Simulation summary

pristine α-Al2O3(0001), surface Al atom (bonded to 3 O, and to Cl of the adsorbate; 0.3 Å above the adsorbate-free surface's top heavy atom; one of 3 alike) beside reacted SnCl4 (split into Cl3Sn (on Al and O) and Cl (on Al)), adsorbate coverage of 0.73 per nm² by PBEsol ΔSCF on r²SCAN+rVV10 geometries (remark: its lab check passed, but had no case like this; its calibration, in a metal, may not carry over; other products may be lower) => Al 2p3/2 binding energy (referenced to the vacuum level of the adsorbate-free surface, calibrated to one measured line) 79.29 eV